* underdense amorphous InGaZnO4 of density 5.53 g/cm³, O atom (bonded to 1 Ga and 2 Zn; 3.63 Å from the defect) at an O vacancy (charge +2; the missing O was bonded to 2 Ga and 2 Zn; nearest metals Zn at 2.1 Å, Ga at 2.3 Å, Ga at 2.4 Å, Zn at 2.4 Å and Ga at 2.9 Å): HSE06 on r2SCAN geometries (remark: such values missed their lab check; a learned potential made the glass) quadrupole coupling C_Q of ¹⁷O 5.54 MHz
* clean p(2×2)-reconstructed Si(100) surface with asymmetric dimers, band of the rock of CH3 bonded to C (mixed with the rock of CH3 bonded to N; rock of CH2 bonded to C and N; the highest in wavenumber of 4 such; one mode per cell) at the reacting site after the step Hf(NEtMe)4 → Hf(NEtMe)3* + NEtMe*, A_cell = 1.2 nm²: rev-vdW-DF2 (remark: not checked against measurements; the product may have lower forms) infrared intensity (per cell, field normal to the surface) 1.2 km/mol
* pristine Mo(110), Hf atom (bonded to 4 Cl, and to 4 Mo of the surface) of intact adsorbed HfCl4, 0.89 nm⁻² coverage: RPBE ΔSCF on r2SCAN+rVV10 geometries (remark: not checked against measurements; less sure for a transition metal in a compound) core-level Hf 4f7/2 binding-energy shift (relative to Hf bonded to 4 Cl in gaseous HfCl4, after adding the adsorbate-free surface's work function) -4.34 eV
* methylated amorphous SiO2 (a model of SiOCH), with 2.8 Si-CH3 and 1.4 OH per nm², reaction O-[C3H9Si]* + SiH2(NEt2)2 → O-SiH2(NEt2)* + [C3H9Si]NEt2 (SiH2(NEt2)2 = bis(diethylamino)silane) at a full inhibitor layer of (dimethylamino)trimethylsilane (bound by SiMe3(NMe2) + H* → SiC3H9* + C2H7N; 0.7 per nm²), 1.45 nm² cell: rev-vdW-DF2//r2SCAN+rVV10 (remark: not checked against measurements; one patch of a glass that a learned potential made; the slab may have a lower form) reaction energy (from the separated reactants to the adsorbed products) -0.48 eV, reaction energy (from the separated reactants to the separated products) 0.08 eV